When orthorhombic Sc<sub>5</sub>PtAu<sub>2</sub> (space group Pbam) is calculated with r²SCAN, the average volume per atom is 20.5 Å³ per atom.